{"formula": "SrSnWO6", "sg": "P312", "xc": "r2SCAN", "mean atomic volume [A^3/atom]": 14}
{"formula": "ZnAl2Se4", "sg": "P-42m", "xc": "PBEsol", "enthalpy of formation [eV/atom]": -0.8}
{"formula": "Ga7As4Sb3", "sg": "R3m", "xc": "r2SCAN", "min. optical phonon freq. at Γ (imag. as negative) [cm-1]": 31.11}
{"formula": "BaAuAlGe2", "sg": "I4mm", "xc": "r2SCAN", "density of states within about 0.2 eV of the Fermi energy [states/eV per atom]": 0.327, "Drude plasma energy ħω_p averaged over directions [eV]": 5.487, "intraband plasma energy for polarisation parallel to the basal plane [eV]": 6.038, "Drude ħω_p (c-axis component) [eV]": 4.172, "mean ρ0 × λ over crystal directions [10⁻¹⁶ Ω m²]": 15.77, "(ρλ)_ab [10⁻¹⁶ Ω m²]": 13.42}